DFT results

DFT-r2SCAN predicts that Sb_Si (8-fold site) in AlPt4Sc2Si3 (P-4m2, #115) (site fraction 1/12) has a unit-cell parameter a of 3.936 Å, a c-axis length of 10.72 Å, a mean dopant–neighbour distance over the 8 closest atoms of 2.745 Å and a relative change in mean atomic volume of 1.462 %. DFT-r2SCAN gives Ba_Sr in Hg3Sr (P63/mmc, #194) (25% Ba-doped) a unit-cell parameter a of 7.039 Å, a c-axis length of 5.240 Å, a mean dopant–neighbour distance over the 12 closest atoms of 3.493 Å and a relative change in mean atomic volume of 2.558 %. DFT-r2SCAN gives Ru substituting for Cu in CaCuO2 (P4/mmm) (1 in 8) a unit-cell parameter a of 3.870 Å, a c-axis length of 3.165 Å, a mean dopant–neighbour distance over the 4 closest atoms of 1.935 Å and a relative change in mean atomic volume of 1.949 %. DFT-PBEsol gives Mo substituting for Ta in TaV5Rh2 (P-4m2) (1 in 4) a unit-cell parameter a of 4.764 Å, a c-axis length of 4.829 Å, a mean dopant–neighbour distance over the 14 closest atoms of 2.771 Å and a relative change in mean atomic volume of -0.558 %. DFT-r2SCAN gives Al3IrHf2 (R-3m, #166) a unit-cell parameter a of 5.225 Å and a c-axis length of 12.64 Å. DFT-r2SCAN predicts that IrY4Mg3 (P4/mmm, #123) has a unit-cell parameter a of 3.595 Å and a c-axis length of 15.83 Å. DFT-r2SCAN predicts that Pd_Ir (4-fold site) in Ir5MnMg2B2 (P4/mbm, #127) (site fraction 1/20) (remark: not the ground state) has a unit-cell parameter a of 9.421 Å, a c-axis length of 2.926 Å, a mean dopant–neighbour distance over the 4 closest atoms of 2.277 Å and a relative change in mean atomic volume of 0.356 %. DFT-r2SCAN predicts that Cr_Cu in Cu3N (tricopper nitride) (Pm-3m, #221) (4.17% Cr-doped) has a unit-cell parameter a of 3.800 Å, a mean dopant–neighbour distance over the 2 closest atoms of 1.984 Å and a relative change in mean atomic volume of 0.962 %. r²SCAN+D3(BJ) predicts that Mo substituting for W (site 3 of 3) in W3ReSe8 (Pmm2) (1 in 6) has a unit-cell parameter a of 3.286 Å, a b lattice parameter of 13.06 Å, a c-axis length of 5.725 Å, a mean dopant–neighbour distance over the 6 closest atoms of 2.530 Å and a relative change in mean atomic volume of -0.034 %. DFT-r2SCAN gives Ge_Bi in BiCa4Te2I (I4/mmm, #139) (site fraction 1/4) a unit-cell parameter a of 6.390 Å, a c-axis length of 13.00 Å, a mean dopant–neighbour distance over the 6 closest atoms of 3.059 Å and a relative change in mean atomic volume of -1.179 %. DFT-r2SCAN predicts that stannite copper cadmium tin selenide has a unit-cell parameter a of 5.856 Å and a c-axis length of 11.47 Å. Experimentally, it has a = 5.832 Å (tetragonal). DFT-r2SCAN predicts that Hf_Ti in TiZr5N6 (P-3m1, #164) (site fraction 1/4) has a unit-cell parameter a of 3.215 Å, a c-axis length of 15.73 Å, a mean dopant–neighbour distance over the 6 closest atoms of 2.227 Å and a relative change in mean atomic volume of 0.805 %.